When SnSTe (P21/c) is calculated with r²SCAN+D3(BJ), the onset of strong absorption (10 per μm) is 1.923 eV, the reflectance at 589 nm is 31.36 %, the refractive index at 589 nm is 3.388, the refractive index at 193 nm is 1.653 and the extinction coefficient at 193 nm is 1.875.
When FrLi3S2 (P-3m1) is calculated with PBEsol, the onset of strong absorption (10 per μm) is 3.384 eV, the reflectance at 589 nm is 11.43 %, the refractive index at 589 nm is 2.022, the extinction coefficient at 589 nm is 0.000, the refractive index at 193 nm is 1.441 and the extinction coefficient at 193 nm is 0.792.
We ran DD-r²SCANH on Li8ZnCdN4 (P2/m) and found that its onset of strong absorption (10 per μm) is 3.395 eV, its reflectance at 589 nm is 18.56 %, its refractive index at 589 nm is 2.514, its extinction coefficient at 589 nm is 0.000, its refractive index at 193 nm is 2.180 and its extinction coefficient at 193 nm is 1.560.
We ran PBEsol on In5Sb2PS3 (Pmm2) and found that its onset of strong absorption (10 per μm) is 1.827 eV, its reflectance at 589 nm is 34.09 %, its refractive index at 589 nm is 3.663, its extinction coefficient at 589 nm is 0.698, its refractive index at 193 nm is 1.069 and its extinction coefficient at 193 nm is 1.961.
We ran r2SCAN on S on the O site (2-fold site) in In6TeO12 (R-3) (4.17% S) and found that its onset of strong absorption (10 per μm) is 3.452 eV, its reflectance at 589 nm is 14.34 %, its refractive index at 589 nm is 2.217, its extinction coefficient at 589 nm is 0.049, its refractive index at 193 nm is 2.151 and its extinction coefficient at 193 nm is 0.688.
We ran PBEsol on AuAgF6 (R-3) and found that its onset of strong absorption (10 per μm) is 0.533 eV, its refractive index at 589 nm is 1.068 and its refractive index at 193 nm is 1.005.
When Cd2BiSbAs2O10 (P1) is calculated with r2SCAN, the onset of strong absorption (10 per μm) is 4.216 eV, the reflectance at 589 nm is 12.76 %, the refractive index at 589 nm is 2.111, the extinction coefficient at 589 nm is 0.000, the refractive index at 193 nm is 2.073 and the extinction coefficient at 193 nm is 1.061.
We ran HSE06 on Zn2SnSeS3 (Cm) and found that its onset of strong absorption (10 per μm) is 3.436 eV, its reflectance at 589 nm is 19.14 %, its refractive index at 589 nm is 2.555, its extinction coefficient at 589 nm is 0.015, its refractive index at 193 nm is 2.822 and its extinction coefficient at 193 nm is 1.779.